First-principles data

Pd-Mg-Al compound Pd4Mg3Al [P4/mmm, #123], ordered P4/mmm structure with 33% unlike-atom pairs by HSE06 (remark: doubtful: it includes the strain energy of another functional's geometry) => E − E(Im-3m ordering) -8.783 meV atom⁻¹